a-SiO$_2$ slab with 4.1 surface OH per nm², tetrakis(dimethylamido)hafnium adsorbed on a full inhibitor layer of butyltrihydroxysilane (bound by Si(nBu)(OH)3 + H* → SiC4H11O2* + H2O; 2.8 per nm²), less one molecule per cell,, lateral cell area: 1.45 nm² | r2SCAN+rVV10 (remark: a better pose may have been missed; one patch of a glass that a learned potential made; the slab has a lower form) | nearest-neighbor distance from the molecule's N to inhibitor Si 1.95 Å | nearest-neighbor distance from the molecule's Hf to inhibitor O 2.22 Å | Hf height of the precursor above the pristine layer's top heavy atom 0.0 Å | q$_{Bader}$ of the adsorbed molecule 0.01 e
amorphous InGaZnO$_4$ quenched at 270 K/ps, In atom (bonded to 5 O; 3.04 Å from the defect) at an O vacancy (charge 0; the missing O was bonded to 2 In and 1 Ga; nearest metals Ga at 1.7 Å, In at 2.0 Å, In at 2.5 Å, Zn at 2.9 Å and In at 3.0 Å) | HSE06 on r2SCAN geometries (remark: such values missed their lab check, which had only other elements; a learned potential made the glass; the sign means little, as η is near 1) | nuclear quadrupole interaction constant C_Q(¹¹⁵In) -387 MHz
dissociation of Sn(SH)$_2$⁺ into Sn(SH)⁺ and SH in the gas phase | ωB97M-V//ωB97X-D3(BJ) (remark: not checked against measurements) | fragmentation energy at 0 K 1.28 eV
diamond cubic Si, complex formed by Au on a lattice site and N on a lattice site, charge 0, spin 1, about C3v symmetry, nucleus: N with 3 Si at 1.85 Å, part of the defect, 2.97 Å from the atom with the most spin | r2SCAN on HSE06 geometries (remark: the ground state is unsure; in a test radical the isotropic part was over 25% off the all-electron value) | isotropic part of the nitrogen-14 hyperfine tensor 0.50 MHz | ¹⁴N anisotropic hyperfine constant b (A∥ = a + 2b) -0.16 MHz
a-HfO$_2$ slab with 6.7 surface OH per nm², reaction O-H* + Ru(C6H6)(chd) → O-Ru(C6H6)(chd·H)* (Ru(C6H6)(chd) = (benzene)(1,3-cyclohexadiene)ruthenium), lateral cell area: 1.19 nm² | ωB97M-V//r2SCAN+rVV10 (remark: r2SCAN+rVV10 missed its lab check on barriers; a lower path may exist; one patch of a glass that a learned potential made) | E$_a$ from the adsorbed state 1.22 eV | apparent activation energy relative to the separated reactants -0.18 eV
GaN(0001) slab with a mixed top termination of 75% Ga–OH and 25% Ga–H$_2$O, surface O atom (bonded to 2 H and Ga; donating 2 H bonds to O; level with the surface's top heavy atom; one of 3 alike) | PBEsol ΔSCF on r2SCAN+rVV10 geometries (remark: its lab check passed, but had no case like this; the slab has an unscreened polarization field; the surface is metastable, as it has a lower form) | O 1s CEBE (vs. vacuum, calibrated to one measured line) 538.10 eV
gas-phase dissociative ionization e⁻ + 2-C4F6 → CF3CCCF2⁺ + F + 2 e⁻, parent molecule: hexafluoro-2-butyne | CCSD(T)//ωB97X-D3(BJ) | thermochemical reaction threshold ΔE(0 K) 13.60 eV
Ru$_2$Al$_3$ in I4/mmm, No. 139, interstitial F diffusion, fastest diffusion direction, in the (001) plane, p(HF) = p(H$_2$) = 1 bar, assuming a dilute solution and no compound formation | r2SCAN + harmonic transition-state theory (remark: not checked against measurements; the barrier differs much at the rougher settings that chose the path) | base-10 logarithm of the permeability in atoms per meter per second at 100 °C -23.9 | base-10 logarithm of the permeability in atoms per meter per second at 400 °C -5.4 | base-10 logarithm of the permeability in atoms per meter per second at 800 °C 3.2
reaction Al(N(CH3)2)(CH3)* → Al(N(CH3)2)* + CH3* on Al/Sc-terminated Al3Sc(111) | RPBE//rev-vdW-DF2 (remark: this method puts whole depositions too far uphill) | reaction energy for separately adsorbed reactants and products 0.38 eV
β-Si$_3$N$_4$, Si self-interstitial, total magnetic moment 0 μB for q = +2 and 1 μB for q = +1 | HSE (remark: such values missed their lab check) | Franck–Condon relaxation energy in charge state +2 after a vertical transition from charge state +1 0.72 eV | Huang–Rhys factor S for relaxation in charge state +2 from the geometry of charge state +1 15 | effective mode energy in charge state +2, one-dimensional +2/+1 configuration coordinate 39 meV | Franck–Condon relaxation energy in charge state +1 after a vertical transition from charge state +2 0.75 eV | Huang–Rhys factor S for relaxation in charge state +1 from the geometry of charge state +2 22 | effective mode energy in charge state +1, one-dimensional +2/+1 configuration coordinate 27 meV
Mo in Im-3m, in biaxial tension in (100), equal strains in the plane, free along its normal | GGA-PBEsol | mean in-plane Cauchy stress at a biaxial strain of 0.8% 4.29 GPa | mean in-plane Cauchy stress at a biaxial strain of 2% 10.3 GPa | mean in-plane Cauchy stress at a biaxial strain of 4% 18.8 GPa | mean in-plane Cauchy stress at a biaxial strain of 6% 25.6 GPa | mean in-plane Cauchy stress at a biaxial strain of 8% 29.1 GPa | mean in-plane Cauchy stress at a biaxial strain of 9% 29.1 GPa
gaseous SnMeI2, name: diiodo(methyl)tin | binary-encounter-Bethe (BEB) theory on Hartree-Fock orbitals with an ωB97M-V threshold (remark: not checked against measurements) | total electron ionization cross section at 10 eV 0.355 Å² | total electron ionization cross section at 12 eV 2.06 Å² | total electron ionization cross section at 15 eV 5.28 Å² | total electron ionization cross section at 20 eV 9.68 Å² | total electron ionization cross section at 30 eV 14.6 Å² | total electron ionization cross section at 50 eV 17.3 Å²
amorphous Al2O3 with 7.2 OH per nm², C atom (bonded to 2 H and 2 C) of intact adsorbed Si(nPr)Cl3, coverage 0.90 per nm² | r2SCAN ΔSCF on r2SCAN+rVV10 geometries (remark: not checked against measurements; one small patch, and a learned potential made the glass; the surface is metastable, as it has a lower form; at best metastable, as a reacted form is lower; a bond of the surface opens) | core-level C 1s binding-energy shift (relative to C bonded to 2 H and 2 C in gaseous Si(nPr)Cl3) -1.01 eV | initial-state part of the C 1s shift (relative to C bonded to 2 H and 2 C in gaseous Si(nPr)Cl3) -0.17 eV | final-state (screening) part of the C 1s shift (relative to C bonded to 2 H and 2 C in gaseous Si(nPr)Cl3) -0.84 eV
CH$_2$CHCC(a) → CHCHCC(a) + H(a) on the Cu(111) facet | RPBE//rev-vdW-DF2 (remark: not checked against measurements) | reaction energy for separately adsorbed reactants and products 0.98 eV
fluorite CoSi$_2$(110) slab carrying one O adatom per surface supercell, slab cell with in-plane area A = 120 Å^2 | r²SCAN (remark: not checked against measurements; the bare face reconstructs in this cell) | k∥-conserving fraction of electron reflection 0.77 | interband reflection probability of electrons 0.32
conversion of the ring species cyclo[CH(CH$_3$)CH$_2$CH$_2$CH$_2$CH$_2$]* to cyclo[C(CH$_3$)CH$_2$CH$_2$CH$_2$CH$_2$]* with release of H* onto Rh(211) | harmonic transition-state theory on RPBE//rev-vdW-DF2 (remark: the reactant is unbound in this method, so this means little) | log10 k$_{fwd}$ (s⁻¹) at 200 °C 6.5 | log10 k$_{fwd}$ (s⁻¹) at 300 °C 7.5 | log10 k$_{fwd}$ (s⁻¹) at 400 °C 8.2
Ruddlesden-Popper phase Ca$_3$Hf$_2$O$_7$, sp. gr. Cmc21, zero external stress, indexed on the ideal Ruddlesden-Popper cell, b ≥ a | LDA (remark: this method missed its lab check) | unit-cell dimension a 3.966 Å | cell parameter along the b axis 3.966 Å | c-axis lattice constant 19.468 Å | volume per f.u. 153.05 Å^3
m-ZrO$_2$($\bar{1}$11), clean before modification, with 3.0 O nm⁻² converted to 2 F each, removal of one surface atom as ZrF4(g), lateral cell area of 1.33 nm² | rev-vdW-DF2//r2SCAN+rVV10 (remark: not checked against measurements; an upper bound) | removal energy of the most easily removed site found, with surface species providing any ligands 5.56 eV
2H-WSe$_2$ in P6$_3$/mmc, No. 194, La-on-W substitution | r2SCAN+rVV10 with HSE06 band edges (remark: the carriers may be the host's own; not converged with the cell's size; unreliable, as a larger cell changes the relaxation energy greatly; this method missed its lab check on levels) | mean phonon energy ħω for electron capture at q = 0 18 meV
the gas-phase reaction HN(CH3)2 + Si(OCH3)(OSiH3)3 → CH3OH + Si(OSiH3)3(N(CH3)2), second reactant: a molecular model of a methoxy group; surface modeled: silica | PBE0-D3(BJ)//ωB97X-D3(BJ) (remark: not checked against measurements) | relative enthalpy ΔH of the singlet TS in step 1 of 2 at 298 K (separated reactants as zero) 81.0 kJ/mol
clean TiN(100), reaction Ru(EtCp)(dmpd) → Ru(EtCp)* + dmpd* (Ru(EtCp)(dmpd) = (2,4-dimethylpentadienyl)(ethylcyclopentadienyl)ruthenium) at a full inhibitor layer of ethanol (bound by EtOH → C2H5O* + ½ H2; 6.7 per nm²), less one molecule per cell,, lateral cell area: 1.78 nm² | optB88-vdW//r2SCAN+rVV10 (remark: not checked against measurements; from a constrained structure, not a true saddle) | apparent activation energy relative to the separated reactants 5.64 eV | E$_a$ from the adsorbed state 6.55 eV | inhibitor-induced shift in transition-state energy (inhibited minus uninhibited surface, each at its best site) 5.65 eV
gas-phase dissociative electron attachment e⁻ + Sn(OtBu)2 → Sn(OtBu) + OtBu⁻ | r2SCAN-D4//ωB97X-D3(BJ) (remark: not checked against measurements) | thermochemical reaction threshold ΔE(0 K) 1.72 eV
cubic diamond (C), Ga on a lattice site, chemical potentials referenced to the elemental phases | rev-vdW-DF2 with HSE06 band edges (remark: not converged with the cell's size; not checked against measurements) | formation energy ΔE$_f$ with the Fermi level at the center of the bandgap 7.24 eV | stable charge state q at midgap E$_F$ -1 e
gaseous Ru(EtCp), name: (ethylcyclopentadienyl)ruthenium | ωB97M-V//ωB97X-D3(BJ) (remark: not checked against measurements; a ground state's spin is unsure) | EA_adiab 0.38 eV | anion VDE 0.35 eV
gas-phase reaction WI2 → WI + I | PBE0-D3(BJ) | R(W-I_LG) in the reactant, LG = leaving group 2.596 Å | total WMBO to the leaving ligand 1.02 | relaxed force constant of the breaking bond 186 N/m | Bader charge of the leaving ligand in the reactant -0.44 e | D$_e$ to unrelaxed fragments 326 kJ/mol
CH3CHCH2 adsorbed on N-terminated ε-TaN(10-11) | rev-vdW-DF2 (remark: this method missed its lab check) | chemisorption or physisorption energy (negative if bound) -2.08 eV | formation energy ΔE$_f$ with respect to gaseous CH$_4$ and H$_2$ 0.75 eV
fluorosilicate glass (SiOF) with 7 atomic percent fluorine (model composition Si$_{36}$F$_8$O$_{68}$), reaction Si-O + HCl → Si-Cl + H-O of one molecule with one Si-O bond, single representative site, Si-O length 1.6 Å, attacked Si coordination 3 O + 1 F, leaving O coordination 2 Si, Si-O-Si angle 136 deg, intact molecule beside the bond | r2SCAN+rVV10 (remark: the glass is a bond-switching model) | Bader effective charge of the Si being attacked 3.27 e | net atomic charge of the leaving O from Bader analysis -1.63 e | Bader charge of the chlorine from the molecule -0.37 e | Bader charge on the transferred H atom 0.35 e
amorphous In-Zn oxide (In:Zn = 1:2), Zn atom (bonded to 4 O at 1.96 to 2.09 Å), defect-free, quenched sample 1 | r2SCAN with semicore states (remark: such values missed their lab check; a learned potential made the glass) | ⁶⁷Zn C_Q 17.9 MHz
one Rh atom on free-standing monolayer h-BN with a six-atom hole (one ring), as adsorbed, periodic sheet model with 66 atoms | HSE06+rVV10 on r2SCAN+rVV10 geometries | HOMO level, with the atom-side vacuum level as zero -5.64 eV | bottom empty electronic level, measured from the vacuum level on the side where the atom sits -2.88 eV
dissociation of adsorbed SiH$_3$I into SiH$_3$* and I* on Si-terminated NiSi$_2$(111) | harmonic transition-state theory on r2SCAN+rVV10//rev-vdW-DF2 (remark: the same calculation in rev-vdW-DF2 missed its lab check on barriers) | log10 k$_{fwd}$ (s⁻¹) at 200 °C 8.4 | log10 k$_{fwd}$ (s⁻¹) at 300 °C 9.0 | log10 k$_{fwd}$ (s⁻¹) at 400 °C 9.4 | 300 °C reverse rate constant per site at unit coverages, log10(k/s⁻¹) -1.3 | log10 of the fraction of gas-phase collisions with the surface that lead to reaction at 300 °C -3.6
amorphous HfOF$_2$, reaction Hf(hfac)3* + F* → Hf vacancy + HfF(hfac)3(g) at a top Hf atom (originally bonded to 6 F), lateral cell area of 1.39 nm² | r2SCAN+rVV10 (remark: not checked against measurements; a state may be metastable; crowded by its periodic images; one site of one small amorphous model) | energy to desorb the etch product 3.04 eV
Ti at the Ir(111)/β-Si$_3$N$_4$(0001) coincidence interface, 1 solute per 1.60 nm², 25:3 surface unit cell match, twist angle 30°, Si$_3$N$_4$ strain 3.2% and 3.2% | GGA-PBEsol (remark: not checked against measurements; an idealized interface, with no sites tried inside the Si3N4) | segregation energy at the most stable site, relative to a substitutional site in bulk Ir (negative = favorable segregation) -0.61 eV